First-principles data

- Co2FeAl intermetallic (space group P4/mmm, No. 123): DFT (r2SCAN) rms displacement at 298 K (Co, c) 0.058 Å, rms displacement at 298 K (Co, perpendicular to c) 0.059 Å, rms displacement at 298 K (Fe, c) 0.058 Å, rms displacement at 298 K (Fe, perpendicular to c) 0.057 Å, rms displacement at 298 K (Al, c) 0.063 Å, rms displacement at 298 K (Al, perpendicular to c) 0.063 Å
- Ca4(CN2)N2 (space group Pnma, No. 62), negative charge carriers (e⁻): HSE06 + SOC Seebeck coefficient at 600 K (doping 1e+18 per cm³) -508 μV/K, Seebeck coefficient at 600 K (doping 1e+19 per cm³) -313 μV/K, Seebeck coefficient at 600 K (doping 1e+20 per cm³) -136 μV/K, Seebeck coefficient at 600 K (doping 1e+21 per cm³) -33 μV/K
- Cu4HfTe4 (copper hafnium telluride) (space group I-42m, No. 121), T/K = 300: r2SCAN+rVV10 lattice thermal conductivity 3.6 W/(m K), isotopically pure lattice thermal conductivity 3.6 W/(m K), lattice thermal conductivity in 100 nm grains 1.9 W/(m K), lattice thermal diffusivity 2.2 mm²/s, isochoric heat capacity 1.65 MJ/(m³ K), heat capacity weighted anharmonic linewidth percent of frequency 2.8
- SeS (space group P1, No. 1): r2SCAN+rVV10 mean phonon frequency (Se) 129 cm-1, mean phonon frequency (S) 230 cm-1